{"formula": "aqueous conversion of [Fe(C3H4N2)2(H2O)4]²⁺ (octahedral, quintet, ligand bound by 2 ring N, protonated at ring N ×2) to [Fe(C3H4N2)2(H2O)3]²⁺ (trigonal bipyramidal, quintet, ligand bound by 2 ring N, protonated at ring N ×2)", "case": "balanced by liquid water; ligand, in any protonation state: imidazole", "xc": "LC-ωPBE-D3(BJ)/SMD//B3LYP-D4 with no outer waters", "remark": "not checked against measurements", "standard Gibbs energy change at 25 °C [kJ/mol]": 4.2}
{"formula": "IrSi", "sg": "Pnma", "case": "Na on Si's site, rich limits set by the pure elements or spontaneous vacancies, ignoring other compounds", "xc": "DFT-r2SCAN", "remark": "not checked against measurements; may not be converged with the cell's size", "solution energy (Ir-rich, Na from bulk Na) [eV]": 2.14, "solution energy (Si-rich, Na from bulk Na) [eV]": 3.60}
{"formula": "clean W(110)", "case": "band of the antisymmetric N-C stretch of CH3 bonded to N (mixed with the rock of CH3 bonded to N; the higher in wavenumber of 2 such; one mode per cell) at the reacting site after the step SiMe3(NMe2) → SiMe3* + NMe2*, supercell cross-section 1.1 nm²", "xc": "r2SCAN+rVV10", "remark": "such values missed their lab check in r2SCAN+rVV10; the product may have lower forms", "harmonic wavenumber [cm-1]": 1099}
{"formula": "amorphous Ga-Zn-O with Ga:Zn = 5:1", "case": "Ga atom (bonded to 6 O; 2.85 Å from the defect) at interstitial H (charge -1; as a hydroxyl; nearest metals Ga at 2.4 Å, Ga at 2.5 Å, Ga at 2.8 Å, Ga at 3.0 Å and Ga at 3.2 Å)", "xc": "HSE06 on r2SCAN geometries", "remark": "such values missed their lab check; a learned potential made the glass; metals trap two of the electrons; includes a lasting rearrangement of the glass", "quadrupole coupling C_Q of ⁷¹Ga [MHz]": -14.6}
{"formula": "layered hexagonal (held flat) AlN with Be on 4.17% of the cation sites and Ti on 4.17% of the cation sites", "case": "stress-free, one quasi-random Al44Be2Ti2N48 cell", "xc": "HSE06 on r2SCAN+rVV10 geometries", "remark": "not checked against measurements", "energy relative to the wurtzite phase [meV per formula unit]": 191.8}
{"formula": "ScAl", "sg": "Pm-3m", "case": "Cu migration by the vacancy mechanism, on Sc's site, paired with a vacancy of Sc", "xc": "DFT-r2SCAN", "remark": "not checked against measurements; the whole cell distorts, so it may depend on the cell's size; an upper bound; activation energies built on it missed their lab check", "migration barrier (in all three dimensions) [eV]": 1.76, "top of the highest hop in which the guest moves (above the lowest guest-vacancy pair) [eV]": 1.16}
{"formula": "amorphous In-Zn-O with In:Zn = 1:5", "case": "O atom (bonded to 3 In; 3.70 Å from the defect) at two interstitial H from a split H2 (charge 0; as one H on metal and a hydroxyl; the metals nearest to either H are Zn at 1.6 Å, Zn at 2.4 Å, Zn at 2.5 Å, In at 2.6 Å and In at 2.7 Å)", "xc": "LAK on r2SCAN geometries", "remark": "such values missed their lab check; a learned potential made the glass; includes a lasting rearrangement of the glass", "quadrupole coupling C_Q of ¹⁷O [MHz]": 3.31}
{"formula": "Co occupying Ru sites at the coincidence-lattice interface of RuAl(110) against Ti-terminated TiN(111)", "case": "1.64 nm² of interface per solute atom, surface cell ratio 13:21, relative rotation 11.3°, residual TiN strain 1.7% / -1.2%", "xc": "DFT-PBEsol", "remark": "the same calculation in r2SCAN missed its lab check; an idealized interface, with no sites tried inside the TiN; the conductor would break within itself first", "Rice-Wang change in the work of separation per solute atom (negative if embrittling) (solute on the RuAl fracture surface) [eV]": 0.21}